DFT results

formula	symmetry	case	functional	remark	CBM depth below vacuum [eV]	measured
Ge2STe	Pmc21	sheet, 2 layers	HISS	doubtful	3.3	-
Cd4ZnSe2Te3	Imm2	(010) surface, 4.4 Å film	DFT-HSE06	-	3.4	-
GaAl3P3As	P3m1	(11-20) surface, 7.8 Å film	DFT (LDA)	-	4.0	-
wolframite-type MgMoO4	P2/c	(001) surface, 7.3 Å film	r2SCAN+rVV10	-	4.5	-
HfS₂	R3̄m, #166	isolated sheet, 2-layer-thick film	r2SCAN+D3(BJ)	-	5.2	-
Ti₂N₂S	Cmc2₁, #36	(0 1 0)-oriented surface, d_slab = 11.8 Å	DFT-HSE06	-	4.0	-
fergusonite NbLaO₄	C2/c, #15	(1 1 0)-oriented surface, d_slab = 14.6 Å	DFT-HSE06	-	0.9	-
HfMgAs₂	R3̄m, #166	(112̄0)-oriented surface, d_slab = 11.4 Å	DFT-HSE06	-	4.2	-
CdSe	Pmmn	(100) surface, 10.8 Å film	HISS	-	4.1	CdSe (P63mc): electron affinity 4.95 eV (approximate value)
HgNaPS₄	I4̄, #82	(1 0 0)-oriented surface, d_slab = 9.5 Å	DFT-PBEsol	doubtful: the cells may differ in a second way, such as a distortion that only some of them made, so their differences needn't come from the stated change	3.3	-
MgSrH₄	Cmc2₁, #36	(0 1 0)-oriented surface, d_slab = 13.3 Å	sX-LDA	-	2.1	-
SrMg2Sn2	P4/nmm	(100) surface, 7.1 Å film	r2SCAN+rVV10	-	2.9	-
ordered Ba₀.₅Ca₁.₅Ge	Pmc2₁, #26	(1 1 0)-oriented surface, d_slab = 13.0 Å	HSE12+SOC	-	1.9	-
SrH₄N₂	I4₁/amd, #141	(0 0 1)-oriented surface, d_slab = 10.9 Å	optPBE-vdW	-	2.1	-
CrBaO₄	I4₁/amd, #141	(1 1 0)-oriented surface, d_slab = 8.3 Å	DFT-HSE06	-	3.8	-
VTeI	P21/m	sheet, 2 layers	rSCAN	-	4.6	-
CaAl2Te4	P4/nbm	(100) surface, 12.0 Å film	DFT-HSE06	-	3.7	-
R-Nb₂O₅	-	(0 1 0)-oriented surface, d_slab = 9.6 Å	DFT-HSE06	-	3.7	Nb2O5 (phase not stated): electron affinity 4.25 eV
CaSrNF	R3m, #160	(112̄0)-oriented surface, d_slab = 9.0 Å	DFT-HSE06	-	1.5	-
HgCu₂SiSSe₃	Cm, #8	(0 1 0)-oriented surface, d_slab = 8.0 Å	DFT (LDA)	-	4.4	-
PbSn2Se2Te	P3m1	(11-20) surface, 6.5 Å film	rev-vdW-DF2	-	4.2	-
Zn₃Mg₂SSe₄	R3m, #160	(112̄0)-oriented surface, d_slab = 6.0 Å	DFT-r2SCAN	-	3.2	-
NiLaSb	P6₃/mmc, #194	(112̄0)-oriented surface, d_slab = 8.7 Å	WC	-	3.5	-
SrScCuTe3	P21/m	(010) surface, 8.4 Å film	r2SCAN+rVV10	-	3.5	-
PtLaAs	I4₁md, #109	(1 1 0)-oriented surface, d_slab = 5.9 Å	WC	-	3.2	-
MgCuAs	P3m1	(11-20) surface, 6.2 Å film	AM05	-	4.1	-
CuC2NH2Br	P-1	sheet, 2 layers	DFT-PBEsol	-	3.6	-
LiO	Pnma, #62	(0 0 1)-oriented surface, d_slab = 6.2 Å	DFT-HSE06	-	1.0	-
ZrIn₂I₆	R3̄, #148	isolated sheet, 4-layer-thick film	rVV10	-	4.4	-
AgCuIn2Se4	I-42m	(100) surface, 14.8 Å film	r2SCAN+D3(BJ)	-	5.3	-
Zn₂MgO₃	Pmn2₁, #31	(1 0 0)-oriented surface, d_slab = 9.7 Å	DFT-r2SCAN	-	3.7	-
HfLi₂Cl₆	R3̄, #148	isolated sheet, 1 layer thick	r2SCAN+D3(BJ)	-	3.8	-